DFT results

NaAlSi (P4/nmm), (001) biaxial strain, ε = +1%
functional: GGA-PBEsol
strain component in the direction normal to (001): -0.582 %

TiMn₂Fe₅ (I4/mmm), (001) biaxial strain, ε = -1.5%
functional: r²SCAN
remark: doubtful
strain component in the direction normal to (001): 1.006 %

HfFePd₆ (P4/mmm), (001) biaxial strain, ε = -2.4%
functional: GGA-PBEsol
strain component in the direction normal to (001): 2.800 %

Ba₂CoAuN (P4/mmm), (001) biaxial strain, ε = +1%
functional: r²SCAN
strain component in the direction normal to (001): -0.215 %

PuSe2 (P4/nmm), +1.5% biaxial strain in the (001) plane
functional: GGA-PBEsol
strain component in the direction normal to (001): -0.976 %

Co₂Ni₉As (P4/mmm), (001) biaxial strain, ε = -0.8%
functional: GGA-PBEsol
strain component in the direction normal to (001): 0.929 %

NpSi3 (P4/mmm), +0.8% biaxial strain in the (001) plane
functional: GGA-PBEsol
strain component in the direction normal to (001): -0.333 %

Ru₂Al₃ (I4/mmm), (001) biaxial strain, ε = -1.5%
functional: r²SCAN
strain component in the direction normal to (001): 1.237 %